{"compound": "CsYFeCl6", "space_group": "C2", "method": "r2SCAN+U+rVV10", "electron DOS mass m_de [m_0]": 10, "effective density of states in the conduction band at 300 K [per cm³]": 8.1e+20, "energy distance to the next-lowest conduction band with the same spin orientation [eV]": 0.18, "energy of the opposite-spin conduction band minimum above the CBM [eV]": 1.00, "hole effective mass [m_0]": 37, "density of states effective mass of holes [m_0]": 13}
{"compound": "Ca2VWO6", "space_group": "No. 87", "method": "r2SCAN+U", "electron DOS mass m_de [m_0]": 9.1, "effective density of states in the conduction band at 300 K [per cm³]": 6.9e+20, "energy distance to the next-lowest conduction band with the same spin orientation [eV]": 0.07, "hole effective mass [m_0]": 3.1, "density of states effective mass of holes [m_0]": 9.6, "N_v at 300 K [per cm³]": 7.4e+20}
{"compound": "NiCo2Ti3(PO4)6", "space_group": "R3", "method": "r2SCAN+U", "electron DOS mass m_de [m_0]": 10, "effective density of states in the conduction band at 300 K [per cm³]": 8.4e+20, "energy distance to the next-lowest conduction band with the same spin orientation [eV]": 0.11, "energy of the opposite-spin conduction band minimum above the CBM [eV]": 0.00, "density of states effective mass of holes [m_0]": 16, "N_v at 300 K [per cm³]": 1.5e+21}
{"compound": "ordered LiI0.25Cl0.75", "space_group": "No. 31", "method": "r2SCAN", "electron DOS mass m_de [m_0]": 0.47, "effective density of states in the conduction band at 300 K [per cm³]": 8.1e+18, "energy offset of the second conduction band from the first [eV]": 1.22, "hole effective mass [m_0]": 3.4, "density of states effective mass of holes [m_0]": 4.7, "N_v at 300 K [per cm³]": 2.5e+20}
{"compound": "ordered BaAs0.5P0.5", "space_group": "No. 8", "method": "r2SCAN+rVV10", "electron DOS mass m_de [m_0]": 1.1, "effective density of states in the conduction band at 300 K [per cm³]": 2.8e+19, "energy offset of the second conduction band from the first [eV]": 0.43, "hole effective mass [m_0]": 0.30, "density of states effective mass of holes [m_0]": 0.39, "N_v at 300 K [per cm³]": 6.1e+18}
{"compound": "C10H10Br2O6", "space_group": "No. 9", "method": "r2SCAN+rVV10", "electron DOS mass m_de [m_0]": 11, "effective density of states in the conduction band at 300 K [per cm³]": 8.7e+20, "energy offset of the second conduction band from the first [eV]": 0.00, "hole effective mass [m_0]": 4.9, "density of states effective mass of holes [m_0]": 7.6, "N_v at 300 K [per cm³]": 5.3e+20}
{"compound": "KNaCaSn", "space_group": "No. 216", "method": "r2SCAN", "electron DOS mass m_de [m_0]": 1.1, "effective density of states in the conduction band at 300 K [per cm³]": 3e+19, "energy offset of the second conduction band from the first [eV]": 0.09, "hole effective mass [m_0]": 1.4, "density of states effective mass of holes [m_0]": 2.5, "N_v at 300 K [per cm³]": 1e+20}
{"compound": "RbLiTeS3", "space_group": "No. 63", "method": "r2SCAN+rVV10", "electron DOS mass m_de [m_0]": 1.3, "effective density of states in the conduction band at 300 K [per cm³]": 3.8e+19, "energy offset of the second conduction band from the first [eV]": 2.33, "hole effective mass [m_0]": 0.24, "density of states effective mass of holes [m_0]": 0.53, "N_v at 300 K [per cm³]": 9.6e+18}
{"compound": "Ag3BS3", "space_group": "No. 15", "method": "r2SCAN", "electron DOS mass m_de [m_0]": 0.38, "effective density of states in the conduction band at 300 K [per cm³]": 6e+18, "energy offset of the second conduction band from the first [eV]": 0.60, "hole effective mass [m_0]": 1.4, "density of states effective mass of holes [m_0]": 3.1, "N_v at 300 K [per cm³]": 1.3e+20}
{"compound": "Rb3TcO3", "space_group": "No. 63", "method": "r2SCAN", "electron DOS mass m_de [m_0]": 23, "effective density of states in the conduction band at 300 K [per cm³]": 2.8e+21, "energy distance to the next-lowest conduction band with the same spin orientation [eV]": 0.11, "hole effective mass [m_0]": 25, "density of states effective mass of holes [m_0]": 16, "N_v at 300 K [per cm³]": 1.6e+21}
{"compound": "K3Mg2Cl6F", "space_group": "No. 139", "method": "r2SCAN+rVV10", "electron DOS mass m_de [m_0]": 0.44, "effective density of states in the conduction band at 300 K [per cm³]": 7.2e+18, "energy offset of the second conduction band from the first [eV]": 0.80, "hole effective mass [m_0]": 4.9, "density of states effective mass of holes [m_0]": 9.4, "N_v at 300 K [per cm³]": 7.2e+20}
{"compound": "TaMo2O6", "space_group": "No. 102", "method": "r2SCAN+U", "electron DOS mass m_de [m_0]": 5.5, "effective density of states in the conduction band at 300 K [per cm³]": 3.2e+20, "energy distance to the next-lowest conduction band with the same spin orientation [eV]": 1.12, "hole effective mass [m_0]": 2.7, "density of states effective mass of holes [m_0]": 5.7, "N_v at 300 K [per cm³]": 3.5e+20}
{"compound": "PbZn2F6", "space_group": "P-31m", "method": "r2SCAN", "electron DOS mass m_de [m_0]": 0.58, "effective density of states in the conduction band at 300 K [per cm³]": 1.1e+19, "energy offset of the second conduction band from the first [eV]": 2.09, "hole effective mass [m_0]": 1.4, "density of states effective mass of holes [m_0]": 2.1, "N_v at 300 K [per cm³]": 7.7e+19}
{"compound": "K2TiSe3", "space_group": "No. 15", "method": "r2SCAN+rVV10", "electron DOS mass m_de [m_0]": 2.8, "effective density of states in the conduction band at 300 K [per cm³]": 1.2e+20, "energy offset of the second conduction band from the first [eV]": 0.56, "hole effective mass [m_0]": 0.78, "density of states effective mass of holes [m_0]": 1.9, "N_v at 300 K [per cm³]": 6.7e+19}
{"compound": "C5H4BrNO", "space_group": "No. 33", "method": "r2SCAN+rVV10", "electron DOS mass m_de [m_0]": 6.9, "effective density of states in the conduction band at 300 K [per cm³]": 4.5e+20, "energy offset of the second conduction band from the first [eV]": 0.00, "hole effective mass [m_0]": 28, "density of states effective mass of holes [m_0]": 25, "N_v at 300 K [per cm³]": 3.1e+21}
{"compound": "Tl3Y3NpS8", "space_group": "R-3m", "method": "r2SCAN+rVV10", "electron DOS mass m_de [m_0]": 7.5, "effective density of states in the conduction band at 300 K [per cm³]": 5.2e+20, "energy distance to the next-lowest conduction band with the same spin orientation [eV]": 0.02, "hole effective mass [m_0]": 0.43, "density of states effective mass of holes [m_0]": 0.48, "N_v at 300 K [per cm³]": 8.3e+18}
{"compound": "NaPuSnCl6", "space_group": "No. 163", "method": "r2SCAN+rVV10", "electron DOS mass m_de [m_0]": 10, "effective density of states in the conduction band at 300 K [per cm³]": 8e+20, "energy distance to the next-lowest conduction band with the same spin orientation [eV]": 0.00, "energy of the opposite-spin conduction band minimum above the CBM [eV]": 1.53, "density of states effective mass of holes [m_0]": 26, "N_v at 300 K [per cm³]": 3.2e+21}
{"compound": "SmBi3S6", "space_group": "P21/m", "method": "r2SCAN+rVV10", "electron DOS mass m_de [m_0]": 0.95, "effective density of states in the conduction band at 300 K [per cm³]": 2.3e+19, "energy offset of the second conduction band from the first [eV]": 0.40, "hole effective mass [m_0]": 1.1, "density of states effective mass of holes [m_0]": 1.3, "N_v at 300 K [per cm³]": 3.9e+19}
{"compound": "C12H24Br2CaN6O7", "space_group": "No. 5", "method": "r2SCAN+rVV10", "electron DOS mass m_de [m_0]": 2.3, "effective density of states in the conduction band at 300 K [per cm³]": 8.9e+19, "energy offset of the second conduction band from the first [eV]": 0.02, "hole effective mass [m_0]": 4.2, "density of states effective mass of holes [m_0]": 9.5, "N_v at 300 K [per cm³]": 7.4e+20}
{"compound": "BaTiTeO6", "space_group": "No. 163", "method": "r2SCAN", "electron DOS mass m_de [m_0]": 3.0, "effective density of states in the conduction band at 300 K [per cm³]": 1.3e+20, "energy offset of the second conduction band from the first [eV]": 0.00, "hole effective mass [m_0]": 3.4, "density of states effective mass of holes [m_0]": 5.3, "N_v at 300 K [per cm³]": 3e+20}
{"compound": "CsGd2F7", "space_group": "Cmmm", "method": "r2SCAN", "electron DOS mass m_de [m_0]": 42, "effective density of states in the conduction band at 300 K [per cm³]": 6.8e+21, "energy distance to the next-lowest conduction band with the same spin orientation [eV]": 0.00, "hole effective mass [m_0]": 11, "density of states effective mass of holes [m_0]": 21, "N_v at 300 K [per cm³]": 2.4e+21}
{"compound": "Ba4Te3Se", "space_group": "Pmmm", "method": "r2SCAN+rVV10", "electron DOS mass m_de [m_0]": 0.88, "effective density of states in the conduction band at 300 K [per cm³]": 2.1e+19, "energy offset of the second conduction band from the first [eV]": 0.00, "hole effective mass [m_0]": 0.73, "density of states effective mass of holes [m_0]": 1.1, "N_v at 300 K [per cm³]": 2.8e+19}
{"compound": "KAg3Cl4", "space_group": "No. 121", "method": "r2SCAN+rVV10", "electron DOS mass m_de [m_0]": 0.34, "effective density of states in the conduction band at 300 K [per cm³]": 5e+18, "energy offset of the second conduction band from the first [eV]": 2.42, "hole effective mass [m_0]": 1.1, "density of states effective mass of holes [m_0]": 1.6, "N_v at 300 K [per cm³]": 5.1e+19}
{"compound": "Rb2PuBr2Cl4", "space_group": "No. 12", "method": "r2SCAN+rVV10", "electron DOS mass m_de [m_0]": 10, "effective density of states in the conduction band at 300 K [per cm³]": 8.5e+20, "energy distance to the next-lowest conduction band with the same spin orientation [eV]": 0.26, "hole effective mass [m_0]": 4.0, "density of states effective mass of holes [m_0]": 5.0, "N_v at 300 K [per cm³]": 2.8e+20}
{"compound": "K2CoCl4F2", "space_group": "No. 12", "method": "r2SCAN+U", "electron DOS mass m_de [m_0]": 4.9, "effective density of states in the conduction band at 300 K [per cm³]": 2.7e+20, "energy distance to the next-lowest conduction band with the same spin orientation [eV]": 0.37, "hole effective mass [m_0]": 1.5, "density of states effective mass of holes [m_0]": 2.6, "N_v at 300 K [per cm³]": 1e+20}
{"compound": "CdInPuCl6", "space_group": "No. 163", "method": "r2SCAN+rVV10", "electron DOS mass m_de [m_0]": 15, "effective density of states in the conduction band at 300 K [per cm³]": 1.4e+21, "energy distance to the next-lowest conduction band with the same spin orientation [eV]": 0.00, "energy of the opposite-spin conduction band minimum above the CBM [eV]": 1.48, "density of states effective mass of holes [m_0]": 21, "N_v at 300 K [per cm³]": 2.5e+21}
{"compound": "Rb6MgCl8", "space_group": "Fm-3m", "method": "r2SCAN+rVV10", "electron DOS mass m_de [m_0]": 0.52, "effective density of states in the conduction band at 300 K [per cm³]": 9.3e+18, "energy offset of the second conduction band from the first [eV]": 1.63, "hole effective mass [m_0]": 4.3, "density of states effective mass of holes [m_0]": 13, "N_v at 300 K [per cm³]": 1.2e+21}
{"compound": "Li4SiSe4", "space_group": "Cmcm", "method": "r2SCAN", "electron DOS mass m_de [m_0]": 1.0, "effective density of states in the conduction band at 300 K [per cm³]": 2.7e+19, "energy offset of the second conduction band from the first [eV]": 0.73, "hole effective mass [m_0]": 1.0, "density of states effective mass of holes [m_0]": 1.3, "N_v at 300 K [per cm³]": 3.8e+19}
{"compound": "FrTi2Cl7", "space_group": "No. 11", "method": "r2SCAN+U+rVV10", "electron DOS mass m_de [m_0]": 13, "effective density of states in the conduction band at 300 K [per cm³]": 1.1e+21, "energy distance to the next-lowest conduction band with the same spin orientation [eV]": 0.10, "density of states effective mass of holes [m_0]": 26, "N_v at 300 K [per cm³]": 3.4e+21, "valence-band separation E_v1 − E_v2 within the VBM spin channel [eV]": 0.01}
{"compound": "In2AlCrS6", "space_group": "No. 15", "method": "r2SCAN", "electron DOS mass m_de [m_0]": 2.9, "effective density of states in the conduction band at 300 K [per cm³]": 1.2e+20, "energy distance to the next-lowest conduction band with the same spin orientation [eV]": 0.12, "hole effective mass [m_0]": 1.3, "density of states effective mass of holes [m_0]": 1.7, "N_v at 300 K [per cm³]": 5.3e+19}
{"compound": "SmCuS2", "space_group": "P21/c", "method": "r2SCAN", "electron DOS mass m_de [m_0]": 0.50, "effective density of states in the conduction band at 300 K [per cm³]": 9e+18, "energy offset of the second conduction band from the first [eV]": 0.88, "hole effective mass [m_0]": 0.74, "density of states effective mass of holes [m_0]": 0.96, "N_v at 300 K [per cm³]": 2.4e+19}
{"compound": "AmPO4", "space_group": "No. 14", "method": "r2SCAN", "electron DOS mass m_de [m_0]": 15, "effective density of states in the conduction band at 300 K [per cm³]": 1.5e+21, "energy distance to the next-lowest conduction band with the same spin orientation [eV]": 0.00, "energy of the opposite-spin conduction band minimum above the CBM [eV]": 2.59, "hole effective mass [m_0]": 15, "density of states effective mass of holes [m_0]": 9.5}